DFT results

PET-OMat-S (machine-learned potential) run on InGaAlP3 (P3m1), neutral Al interstitial, 24-atom cell, from the pure elements finished: E_f = 2.60 eV
DFT (PBE) run on Li2TaNbO6 (#146) finished: directionally averaged hole effective mass (harmonic mean) = 1.917 m_e
DFT (PBEsol) run on TaNbN2 (Pmm2), C substituting for N (next to 4 Nb and 2 Ta), 1 in 16 (remark: doubtful: the average over energy may be far from the value at the Fermi level itself, and can even change the other way) finished: electronic density of states near the Fermi level (within about 0.4 eV) = 0.173 states/eV per atom
DFT (PBEsol) run on La5YO9 (#156), neutral missing La atom (site 3 of 5), 45-atom supercell, referenced to the pure elements finished: E_f = 12.82 eV
PBE+D3(BJ) run on Pb3SnO4 (Pm), sheet, 2 layers (remark: doubtful) finished: valence band maximum below the vacuum level = 4.93 eV
DFT-LDA run on SnSiGe2 (R3m), (11-20) surface, 6.3 Å film, hydrogen-capped finished: E_vac − E_CBM = 3.42 eV
PET-OMat-S+D3(BJ) (machine-learned potential) run on AlOCl (aluminum oxychloride) (#59), freestanding sheet, layer count 3 finished: cleavage energy = 0.24 J/m2
rev-vdW-DF2 run on SnGeBi4Te8 (C2/m), sheet, 1 layer finished: calculated direct band gap = 0.995 eV
DFT (PBE) run on CSi3 (#156), Si-site As (site 6 of 6), 1 out of 24 finished: cell parameter a = 3.439 Å, unit-cell edge length c = 11.72 Å, average distance from the impurity site to the 4 nearest atoms = 2.344 Å, ΔV_atom/V_atom = 0.678 %
DFT (PBE) run on Mg5In (#189), neutral missing Mg atom (next to 2 In and 10 Mg), 36-site supercell, μ_Mg at the Mg-rich limit finished: E_f = 0.60 eV
optB86b-vdW run on MoPt2-type VNi2(001) surface, 11.3 Å thick film (remark: doubtful: it includes the strain energy of another functional's geometry) finished: specific surface energy = 3.03 J/m2
optB88-vdW run on Ga2Al3As4Sb (R3m), (11-20) surface, 6.2 Å film (remark: doubtful: it includes the strain energy of another functional's geometry) finished: specific surface energy = 0.77 J/m2
r2SCAN meta-GGA run on InGaS3 (R3c), (11-20) surface, 12.7 Å film finished: average nearest-neighbor distance ⟨d_NN⟩ = 2.292 Å, film thickness measured between the outermost atomic centers = 13.21 Å, shortest interatomic distance d_min = 2.208 Å
r2SCAN meta-GGA run on Ti2TaPd3Ge3 (#38) finished: average volume per atom = 15.6 Å^3/atom
DFT (PBE) run on NaLiO8Cl2 (Amm2), (010) surface, 6.8 Å film finished: specific surface energy = 0.08 J/m2
DFT (PBE) run on wurtzite mercury telluride(10-10) surface (#186), 8.0 Å thick film (remark: doubtful: it includes the strain energy of another functional's geometry) finished: specific surface energy = 0.07 J/m2